1. ordered Sb2Se2.5S0.5, isolated sheet: MACE-MPA-0 (machine-learned potential) alloy formation energy referenced to the corresponding Sb2Se3 and Sb2S3 sheets 0.930 meV per atom